Calculated properties

sodium mercury oxide Na2HgO2 (I4/mmm, no. 139), La(Hg) center by DD-RSH-CAM (remark: further charges may be stable) -> (+1/0) level relative to the valence band maximum 3.43 eV, (+1/0) level's depth below the conduction band minimum 1.17 eV, (0/-1) level relative to the valence band maximum 3.99 eV, (0/-1) level's depth below the conduction band minimum 0.61 eV